Task: estimate the RPBE//r2SCAN+rVV10 result for the etch step (*Si)2(*SiH)Si(CH3) + H2O(g) → (*Si)2Si(CH3)(OH) + *SiH2 (H2O breaking the Si-Si dimer bond) on H-terminated Si(100)-(2×1) (one H per dimer atom) (computational cell spanning 1.18 nm² in the surface plane) (remark: r2SCAN+rVV10 missed its lab check on barriers).
Answer: activation barrier (from the adsorbed state) 1.80 eV, transition-state energy (relative to the separated reactants) 1.86 eV, reverse barrier 1.85 eV and overall barrier (largest rise from any state to a later one) 1.86 eV